Simulation summary

| formula | case | functional | remark | result |
|---|---|---|---|---|
| a shorted capacitor of polar (Pca21) Hf0.5Zr0.5O2 (111) between Ru(0001) electrodes | 6 cation planes thick, ordered alloy, hcp Ru strained to fit the film, abrupt single-domain model, polarization counted from cubic fluorite, with 1 O removed for each outermost cation at its top interface, polarized toward the top interface, at the interface that the polarization points away from | r2SCAN+rVV10 | not checked against measurements | areal density of contacts from the film's O to the electrode's Ru 11.0 per nm²; shortest length of contacts from the film's O to the electrode's Ru 1.99 Å; mean length of contacts from the film's O to the electrode's Ru 2.19 Å; areal density of contacts from the film's Zr to the electrode's Ru 17.7 per nm²; shortest length of contacts from the film's Zr to the electrode's Ru 2.93 Å; mean length of contacts from the film's Zr to the electrode's Ru 3.42 Å |
| tetragonal BaTiO3(001) film (space group P4mm) between two short-circuited RuO2-terminated SrRuO3(001) electrodes | 17 cation planes thick, ending in BaO, cubic perovskite SrRuO3 strained to fit the film, abrupt single-domain model, at the interface that the polarization points away from | r2SCAN+rVV10 | not checked against measurements | areal density of contacts from the film's O to the electrode's Ru 6.4 per nm²; shortest length of contacts from the film's O to the electrode's Ru 1.97 Å; mean length of contacts from the film's O to the electrode's Ru 1.97 Å; areal density of contacts from the film's Ba to the electrode's O 25.4 per nm²; shortest length of contacts from the film's Ba to the electrode's O 2.88 Å; mean length of contacts from the film's Ba to the electrode's O 2.88 Å |